r²SCAN+rVV10 predicts that WReON3H2 (No. 6) has a formation enthalpy of -0.8 eV per atom.
r²SCAN predicts that Y3NiBi3 (No. 119) has a formation enthalpy of -0.9 eV per atom.